crystal & case & method & remark & result \\
\hline
Si(110) surface with each topmost Si atom bonded to one H atom & etch step (*Si)(*SiH)SiF2 + HCl(g) → (*Si)SiClF2 + *SiH2 (HCl breaking the Si-Si chain bond; once the site has reacted with 1 HF), 1.25 nm² cell & r2SCAN+rVV10 & - & bond length d_Si–Cl in the product for the bond formed in the reaction 2.12 Å; bond length d_Si–H in the product for the bond formed in the reaction 1.50 Å \\
α-quartz SiO2(0001) with 9.7 geminal silanols per nm² & etch step (*O)2SiF(OH) + HCl(g) → (*O)SiClF(OH) + *OH (HCl breaking the Si-O back bond), 1.44 nm² cell & r2SCAN+rVV10 & - & bond distance of the new Si–Cl bond in the final state 2.03 Å; bond distance of the new O–H bond in the final state 0.96 Å \\
dimerized Si₀.₅Ge₀.₅(100)-(2×1) with all dimer atoms singly capped by chlorine & etch step (*Ge)2(*GeCl)SiCl + HCl(g) → (*Ge)2SiCl2 + *GeHCl (HCl breaking the Si-Ge dimer bond), at the Si that starts bonded to Cl at 2.04, Ge at 2.38, Ge at 2.39 and Ge at 2.46 Å, whose 2.46 Å bond breaks, 1.22 nm² cell & r2SCAN+rVV10 & one random arrangement of the alloy & bond length d_Si–Cl in the product for the bond formed in the reaction 2.05 Å; bond length d_Ge–H in the product for the bond formed in the reaction 1.56 Å \\